Calculated properties

Y8GeSe3S3 (R-3m), neutral selenium vacancy defect (Vac_Se), relative to the pure elements, supercell of 30 atoms / PET-OMat-S (machine-learned potential) / E_f: 3.86 eV
Y5Rh2Sn (Fmmm), neutral yttrium vacancy defect (Vac_Y) (site 2 of 3), 32-atom simulation cell / r2SCAN / average nearest-neighbor outward relaxation at the defect site: 0.227 Å / maximum host-atom displacement: 0.715 Å